Computed values

Compound, Symmetry, Method, Remark, CBM effective mass [m₀]
MgHg2SSe2, "Cmc21, No. 36", HLE17, -, 0.15
La3YIn4O12, "Pm, No. 6", DFT (r2SCAN), -, 0.44
YAlO3 (yttrium orthoaluminate), "P21/m, No. 11", DFT (r2SCAN), -, 0.48
LuHBr2, "P63/mmc, No. 194", DFT (LDA), doubtful, 0.71
SrLaYF8, "C2, No. 5", DFT (r2SCAN), doubtful: two programs disagree under PBEsol, 4.63
Al2Se5, "I4/m, No. 87", AM05, -, 0.56
Sr2Al2O5, C2/m, DFT-PBEsol, -, 0.37
SrMg2S3, "P-3m1, No. 164", PBEsol+D3(BJ), -, 0.44
BaSe3 (barium triselenide), "Pc, No. 7", DFT (r2SCAN), doubtful: it relaxed to a cell whose proportions differ from the given one's by over 8%, 0.56
Sr2ThLi2S5, C2/m, r2SCAN+D4, -, 0.61
KAg2Cl3, "Immm, No. 71", DFT-PBEsol, -, 0.35
In2AlBAs4, Amm2, hybrid DFT (HSE06), doubtful: the gap is so narrow that the bands may be inverted, 0.05
Cu4ZrS4, "I-42m, No. 121", MS-B86bl, doubtful, 0.59
Ca4MgTe2S3, "Imm2, No. 44", DFT-PBEsol, doubtful, 0.44
Mg2CdS2Se, "Cmc21, No. 36", AM05, -, 0.22
K2MgCl2I2, "I4/mmm, No. 139", TASK, -, 0.58
PbHgBr2I2, C2/m, DFT (LDA), -, 0.26
BaPb3Ga4O10, "P1, No. 1", DFT (r2SCAN), -, 0.88
PbGe2SeTe2, "P3m1, No. 156", DFT (LDA), -, 0.20
MgCd2ZnSe4, R3m, r2SCAN+D3(BJ), -, 0.13
Ga4AlAs5, I-4m2, DFT (r2SCAN), -, 0.07
Au2CaSiTe4, "I-42m, No. 121", DFT-PBEsol, doubtful: the gap is so narrow that the bands may be inverted, 0.05
Li2MgBr2Cl2, "Cmmm, No. 65", DFT-PBEsol, -, 0.33
BaTiN2, P4/nmm, DFT (r2SCAN), doubtful, 0.31
Mg2AsSbO6, "R-3, No. 148", DFT (r2SCAN), -, 0.44
Cu2CdSiSTe3, "Cm, No. 8", DFT (LDA), doubtful, 0.09
MgIn2Te4 (magnesium indium telluride), "I4/m, No. 87", DFT-PBEsol, -, 0.22
Zn3Se2Te, "P3m1, No. 156", hybrid DFT (HSE06), -, 0.13
KAg2PSe4, I-42m, DFT-PBEsol, doubtful: the gap is so narrow that the bands may be inverted, 0.15
Mg3Cd2HgS6, "P3m1, No. 156", DFT-PBEsol, -, 0.17
AgAlSeTe, "I212121, No. 24", DFT (r2SCAN), -, 0.16
RbAgZnSe2, "Cmme, No. 67", DFT (LDA), -, 0.22